{"compound": "ZrSnTe4", "space_group": "P3m1, trigonal", "system": "same cell size and shape as TiSnTe4", "method": "rev-vdW-DF2", "DOS within ~0.2 eV of EF [states/eV per atom]": 0.456}
{"compound": "PtRuNi2Si4", "space_group": "Pm, monoclinic", "method": "revPBE", "DOS within ~0.2 eV of EF [states/eV per atom]": 0.302}
{"compound": "NbMoPt6", "space_group": "P-6m2, hexagonal", "system": "[0001] axis strained uniaxially by -1%", "method": "r2SCAN+rVV10", "DOS within ~0.2 eV of EF [states/eV per atom]": 0.551}
{"compound": "Ti5C2N3", "space_group": "R-3m", "system": "-1% biaxial strain in the (0001) plane", "method": "MS2", "DOS within ~0.2 eV of EF [states/eV per atom]": 0.307, "total energy per atom referenced to zero strain [meV per atom]": 4.151, "average in-plane stress (tensile positive) [GPa]": -6.300}
{"compound": "TaPtS3Se", "system": "ultrathin sheet, biaxially strained in plane by -2%", "method": "r2SCAN", "DOS within ~0.2 eV of EF [states/eV per atom]": 0.574}
{"compound": "Fe2Ni", "space_group": "P-3m1, trigonal", "method": "PBEsol", "DOS within ~0.2 eV of EF [states/eV per atom]": 1.300, "average electron speed at the Fermi level [10⁵ m/s]": 2.587, "maximum local spin moment [Bohr magnetons]": 2.419}
{"compound": "AgCuCoAl", "space_group": "F-43m, cubic", "system": "under 10 GPa", "method": "PBE", "DOS within ~0.2 eV of EF [states/eV per atom]": 0.520, "average electron speed at the Fermi level [10⁵ m/s]": 4.896}
{"compound": "LiBTe2", "space_group": "P3m1, trigonal", "method": "LDA", "DOS within ~0.2 eV of EF [states/eV per atom]": 0.337, "average electron speed at the Fermi level [10⁵ m/s]": 3.999}
{"compound": "CaFe2PAs", "space_group": "I4mm, tetragonal", "system": "[100] axis strained by -3%, remaining dimensions unchanged", "method": "PBEsol", "DOS within ~0.2 eV of EF [states/eV per atom]": 0.515, "total energy per atom referenced to zero strain [meV per atom]": 11.65, "σ_uniaxial (tensile > 0) [GPa]": -8.084}
{"compound": "Hf2Ta3C5", "space_group": "R-3m, rhombohedral", "system": "[1-100] axis strained uniaxially by -0.5%", "method": "RPBE", "DOS within ~0.2 eV of EF [states/eV per atom]": 0.256, "total energy per atom referenced to zero strain [meV per atom]": 0.489, "σ_uniaxial (tensile > 0) [GPa]": -2.582}
{"compound": "β′-AgZn", "space_group": "Pm-3m", "method": "PBEsol+SOC", "DOS within ~0.2 eV of EF [states/eV per atom]": 0.239, "average electron speed at the Fermi level [10⁵ m/s]": 14.09}
{"compound": "VTiCN", "space_group": "P4/mmm, tetragonal", "system": "shear strain of +3.6% between the [001] and [110] directions", "method": "r2SCAN", "DOS within ~0.2 eV of EF [states/eV per atom]": 0.499, "average electron speed at the Fermi level [10⁵ m/s]": 5.152}
{"compound": "Li2PdIn", "space_group": "F-43m, cubic", "system": "same cell size and shape as Li2PdAl", "method": "PBEsol", "DOS within ~0.2 eV of EF [states/eV per atom]": 0.330, "average electron speed at the Fermi level [10⁵ m/s]": 9.642, "direction-averaged Drude plasma frequency [eV]": 7.846, "direction-averaged ρλ [10⁻¹⁶ Ω m²]": 8.078}
{"compound": "Ti3PtSi4", "space_group": "Pm, monoclinic", "method": "WC", "DOS within ~0.2 eV of EF [states/eV per atom]": 0.635}
{"compound": "SrAg2Si2", "space_group": "I4/mmm, tetragonal", "method": "LDA", "DOS within ~0.2 eV of EF [states/eV per atom]": 0.291}
{"compound": "Ti3CrN4", "space_group": "Pm-3m, cubic", "method": "PBE", "DOS within ~0.2 eV of EF [states/eV per atom]": 0.382, "spin polarization near the Fermi level [%]": -6.54, "maximum local spin moment [Bohr magnetons]": 2.132}
{"compound": "BaSrFeBiO6", "space_group": "F-43m", "method": "WC", "remark": "doubtful", "DOS within ~0.2 eV of EF [states/eV per atom]": 0.151, "spin polarization near the Fermi level [%]": -80.29}
{"compound": "TiWCo4", "space_group": "F-43m, cubic", "method": "PBE", "DOS within ~0.2 eV of EF [states/eV per atom]": 1.595, "spin polarization near the Fermi level [%]": -9.62, "maximum local spin moment [Bohr magnetons]": 0.291}
{"compound": "Ag2Mg2CO", "space_group": "R3m, rhombohedral", "method": "PBEsol", "DOS within ~0.2 eV of EF [states/eV per atom]": 0.235}
{"compound": "SnSi2", "space_group": "I4/mmm", "method": "PBE", "DOS within ~0.2 eV of EF [states/eV per atom]": 0.456}
{"compound": "TiTaAl6", "space_group": "Cmmm", "system": "-1.5% biaxial strain in the (001) plane", "method": "PW91", "DOS within ~0.2 eV of EF [states/eV per atom]": 0.290}
{"compound": "Fe2CoNiB4", "space_group": "Pm, monoclinic", "system": "+3% (010) biaxial strain, out-of-plane dimension fixed", "method": "PBEsol", "DOS within ~0.2 eV of EF [states/eV per atom]": 0.471, "spin polarization near the Fermi level [%]": -49.12, "maximum local spin moment [Bohr magnetons]": 0.883, "average in-plane stress (tensile positive) [GPa]": 17.34}
{"compound": "TaNb4N5", "space_group": "Cm, monoclinic", "system": "[001] axis strained uniaxially by -3%", "method": "PBE", "DOS within ~0.2 eV of EF [states/eV per atom]": 0.111}
{"compound": "delta′-NbN", "space_group": "P63/mmc, hexagonal", "system": "starting from the NiAs-type structure", "measured": "NbN (hexagonal): Young's modulus 480 GPa; NbN (phase not stated): shear modulus 156 GPa (isotropic average)", "method": "r2SCAN", "DOS within ~0.2 eV of EF [states/eV per atom]": 0.296, "average electron speed at the Fermi level [10⁵ m/s]": 4.197, "Hill shear modulus [GPa]": 176.4, "polycrystalline Young's modulus (Hill) [GPa]": 447.6, "C11 [GPa]": 467.6, "C12 [GPa]": 279.0}